N2O on dried a-SiO2, free OH density 1.4 × 10¹⁴ cm⁻², with strained, exposed Si, coverage 0.69 per nm², intact / HSE06-D3//r2SCAN+rVV10 (remark: the same calculation in r2SCAN+rVV10 missed its lab check; one small patch, and a learned potential made the glass; the surface is metastable, as it has a lower form) / adsorbate binding energy E_b (more negative = stronger binding) -0.26 eV
CH3CH2CH2 on the (111) surface of platinum / r2SCAN+rVV10//rev-vdW-DF2 (remark: the same calculation in rev-vdW-DF2 missed its lab check) / formation energy ΔE_f with respect to gaseous CH4 and H2 1.28 eV
Sr-site-substituted SrTiO3 in the perovskite structure (4 Ba per 8 f.u.), one quasi-random cell, (001) film at -3% biaxial strain, space group P42mc, pseudocubic axes a ≤ b, single domain at 0 K and fixed strain / DFT (LDA) (remark: the same calculation in r2SCAN+rVV10 missed its lab check; for one orientation of the dopants; the cell is polar, so this may be a frozen ferroelectric's response; r2SCAN+rVV10 missed a lab check of how strain shifts anatase's soft mode; omits the quantum motion that keeps real SrTiO3 non-polar) / field-induced polarization perpendicular to the film at 1 MV/cm, for the softer field polarity 2.37 μC/cm² / ESD (1 MV/cm, field normal to film, softer sense) 1.21 J/cm³
amorphous InGaZnO4 (cooled at 3 K/ps), Zn atom (bonded to 4 O; 3.99 Å from the defect) at interstitial H (charge -1; as a hydroxyl; nearest metals Zn at 2.5 Å, Ga at 2.7 Å, Ga at 2.8 Å, Zn at 2.8 Å and In at 2.9 Å) / DFT-r2SCAN (remark: not checked against measurements; a learned potential made the glass; metals trap two of the electrons, and in HSE06 such forms are almost never as stable as charge +1; without the cell's charged background, about 0.2 eV higher per unit of positive charge; with the core hole its sign may differ) / Zn 1s BE shift (initial state only) vs. mean Zn BE of the defect-free film -0.07 eV / Zn 1s BE shift (initial state only, same atom, defective minus pristine) -0.03 eV
reaction SiCH3* + H* → CH4* + Si* on Si-terminated tetragonal MoSi2(112) precovered with 14.5 O per nm², 1.24 nm² cell / optB88-vdW//rev-vdW-DF2 (remark: the same calculation in rev-vdW-DF2 missed its lab check on clean surfaces' barriers; the surface itself rearranges; the layer rearranges into a higher form than its reference, and a lower one may exist; the layer has a lower arrangement that the search missed; may include a further rebuilding of the surface; the products may have a lower form, or attract) / E_TS − E(separately adsorbed products) 0.98 eV
amorphous Si3N4 with 4.3 NH2 and 4.3 NH per nm², dicarbonyl(cyclopentadienyl)(ethyl)ruthenium adsorbed on a full inhibitor layer of acetic acid (bound by AcOH + NH2* → C2H3O2* + NH3; 4.3 per nm²), 1.16 nm² cell, gas at 10 Pa / transition-state theory on HSE06-D3(BJ)//r2SCAN+rVV10 (remark: not checked against measurements; one patch of a glass that a learned potential made; the slab has a lower form; with estimated vibrations) / log10(θ) at adsorption-desorption equilibrium for the intact molecule, 250 °C, reactions ignored -6.8
the aqueous oxidation of the Ge-H bond of GeH(GeH3)F-H (a cluster model of germanium) by HO2⁻, 3 further explicit waters, etchant at 1 mol/L, multistep oxidation / ωB97M-V/C-PCM//B3LYP-D4 (remark: this method missed its lab check; probably too high, as this functional overestimates saddles with a long O-O bond; ωB97M-V's barriers for Ge and SiGe are far above those from measured etch rates) / Δ‡G at 25 °C (greatest increase from the reactants or any preceding local minimum) 119.8 kJ/mol / common logarithm of the transition-state theory (TST) rate per bond per second in 1 molar etchant at 25 °C -8.2
cristobalite-like GeSe2 (I-42d), interstitial Mg / r2SCAN+rVV10 with HSE06 band edges (remark: a lower state may be missing) / ε(+2/0) − E_v 1.37 eV / E_c − ε(+2/0) 1.00 eV
monoclinic Ga2O3, substitutional C impurity at the O site (C_O), on the O site with 3 Ga neighbours at a mean 1.91 Å, net spin 0 μB at charge +4 and 1 μB at charge +3, in a metastable form at charge +4 / DD-r2SCAN (remark: it has rearranged away from the named sites; one charge is never the lowest (negative U); an unsure charge correction) / ε(+4/+3) − E_v 2.86 eV / E_c − ε(+4/+3) 2.68 eV
the reaction HCOOH* → HCOO* + H* on Ir(111) precovered with 11.6 F per nm², 1.03 nm² cell / harmonic transition-state theory on rev-vdW-DF2 (remark: this method missed its lab check on clean surfaces' barriers; the barrier may be too high, as the path starts above the reactants' lowest state; any barrier to entering the layer is left out) / log10 of the reactive sticking coefficient at 300 °C, neglecting site blocking by the layer 0.0
(010) surface of antipolar orthorhombic (Pbca) ZrO2, long axis a, with water at a chemical potential of -1.5 eV from a free molecule's energy at 0 K, lowest termination found / r2SCAN+rVV10 (remark: this method missed its lab check) / surface energy 1.48 J/m²
SiF4 + chlorinated monoclinic HfO2(-111) system with 2.3 terminal and 6.9 bridging Cl per nm², coverage 0.76 per nm², intact / r2SCAN+rVV10 / q_ads (Bader, net) -0.02 e / shift in the local vacuum level above the surface upon adsorption 0.03 eV
reaction between HBr and In(OH)2(OIn(OH)2(H2O))(H2O) in water yielding InBr(OH)2(H2O) and In(OH)3(H2O), undissociated molecules at 1 mol/L in pure water, no explicit solvent / ωB97M-V/SMD//B3LYP-D4 (remark: checked against only a few measurements) / Gibbs free energy of reaction at 25 °C -72.5 kJ/mol / electronic energy change of the reaction -52.2 kJ/mol
Si (P6_3/mmc), interstitial He at the I3 (T2) stacking fault on (0001), charge 0 / HSE06 on r2SCAN geometries (VASP) (remark: not checked against measurements) / energy of segregation to the preferred site within or next to the fault (negative when segregation is favored) -0.003 eV
clean copper (111) surface, reaction 2 CH3S* → (CH3S)2 at a full inhibitor layer of methanethiol (bound by MeSH → CH3S* + ½ H2; 6.1 per nm²), 1.48 nm² cell / transition-state theory on optB88-vdW//r2SCAN+rVV10 (remark: r2SCAN+rVV10 missed its lab check on layers' densities and losses; with estimated vibrations) / Arrhenius activation energy for the forward reaction (250 °C) 1.45 eV / log10 of the forward rate constant in s⁻¹ at 250 °C -1.2 / log10 of the rate constant of the reverse reaction in s⁻¹ at 250 °C 12.7 / E_A (Arrhenius) for volatile product desorption at 250 °C 0.79 eV / log10 of the rate coefficient for desorption of the gaseous product in s⁻¹ at 250 °C 10.2
PhEt adsorbed on Mo(321), PhEt: ethylbenzene / r2SCAN+rVV10//rev-vdW-DF2 (remark: the same calculation in rev-vdW-DF2 missed its lab check on binding energies) / ΔG_ads (harmonic approximation, 200 °C, 10 Pa) -1.69 eV / ΔG_ads (harmonic approximation, 300 °C, 10 Pa) -1.39 eV / ΔG_ads (harmonic approximation, 400 °C, 10 Pa) -1.10 eV
Co(CH2CHCH2)(CO)3 adsorbed on the Co/Si-terminated CoSi(100) surface / r2SCAN+rVV10//rev-vdW-DF2 (remark: the same calculation in rev-vdW-DF2 missed its lab check on binding energies; the energy of spin polarization is rev-vdW-DF2's; some starts fell apart, so it may be short-lived; the slab's lower magnetic state isn't used) / ΔG_ads (harmonic approximation, 200 °C, 10 Pa) -0.81 eV / ΔG_ads (harmonic approximation, 300 °C, 10 Pa) -0.50 eV / ΔG_ads (harmonic approximation, 400 °C, 10 Pa) -0.18 eV
4H-SiC (P6_3mc), vacancy on the Si sublattice (V_Si), 4H polytype, charge -3, spin 1/2, on the quasi-cubic site of Si, about Cs symmetry, nucleus: Si with 4 C at 1.84 to 1.90 Å, 1.84 Å from the atom with the most spin / PBEsol on HSE06 geometries (remark: a mean over unlike nuclei or directions; the isotropic part lacks core polarization) / ²⁹Si isotropic hf coupling (A_xx + A_yy + A_zz)/3 19.9 MHz / anisotropic ²⁹Si hyperfine constant b (A∥ = a + 2b) 0.56 MHz
Ti-site Si at the coherently matched interface of TiSi2(001) (C54 structure) with SiO2(0001) (α-quartz, O termination), substituting on the most open Ti site, one antisite atom per 0.59 nm², matched at 1:1 surface cells, rotated by 0.1°, SiO2 strained by -2.9% and -3.4%, with a the shortest axis and c the longest / DFT-r2SCAN (remark: not checked against measurements; an idealized interface, with no sites tried inside the SiO2) / E_seg vs. substitutional solute in bulk TiSi2 (E_seg < 0: segregation favored) -2.23 eV
m-phase ZrO2 (P21/c) with a germanium content of 6.25% of all cations, stress-free, one quasi-random Zr30Ge2O64 cell / DFT-PBEsol (remark: not checked against measurements) / one third of the trace of the optical dielectric tensor 5.27
single Ru adatom on Co(0001) with Au in a quarter of its top layer / RPBE (remark: not checked against measurements; the added element's arrangement is assumed) / lowest-barrier direction's hop activation energy 0.882 eV / adatom–surface atom exchange barrier, E_ex 1.357 eV
gas-phase silylation WH2Cp2 + SiH4 → WH2(SiH3)Cp + CpH / ωB97X-D3(BJ) (remark: a ground state's spin is unsure) / d(W–Si) of the new bond in the first product 2.53 angstrom / Mayer bond index for the W-Si bond formed in the first product 0.97 / Hirshfeld charge q(W) in the first product 0.27 e
gaseous nPrSH, name: 1-propanethiol / ωB97M-V//ωB97X-D3(BJ) / S(3p) character of the hole left by vertical ionisation 90 % / C(2p) character of the hole left by vertical ionisation 5 % / √⟨r²⟩ of the orbital emptied upon vertical ionization 1.5 angstrom
a regular As-As bond with added 2 H near the interface of Al2O3 on As-terminated In0.5Ga0.5As(001), 1.2 Å into the In0.5Ga0.5As from interface 1, the upper As-terminated (001) face of In0.5Ga0.5As against Al2O3 / DFT-HSE06 (remark: one site in one model; includes a wider rearrangement of the stack; not checked against measurements) / total energy gain from adding 2 free H atoms, charge state +2 throughout 5.40 eV / binding energy (positive if bound) relative to 2 free H atoms (Fermi level at the VBM of In0.5Ga0.5As) 5.03 eV / binding energy (positive if bound) relative to 2 free H atoms (Fermi level at mid-gap of In0.5Ga0.5As) 4.51 eV